Simulation summary

Q: What does scalar-relativistic r2SCAN give for an isolated system of one neutral helium atom and one neutral barium atom (spin-polarized (unrestricted), lowest state found)?
A: The mean-square total spin ⟨S²⟩ at a distance of 3.75 Å is 0.29 and the mean-square total spin ⟨S²⟩ at a distance of 4 Å is 0.00.

Q: What does scalar-relativistic r2SCAN give for an isolated system of one neutral manganese atom and one neutral selenium atom (spin-polarized (unrestricted), lowest state found)?
A: The mean-square total spin ⟨S²⟩ at a distance of 0.25 Å is 0.76, the mean-square total spin ⟨S²⟩ at a distance of 0.3 Å is 3.75, the mean-square total spin ⟨S²⟩ at a distance of 0.35 Å is 0.76, the mean-square total spin ⟨S²⟩ at a distance of 0.4 Å is 0.76, the mean-square total spin ⟨S²⟩ at a distance of 0.45 Å is 0.76 and the mean-square total spin ⟨S²⟩ at a distance of 0.5 Å is 0.76.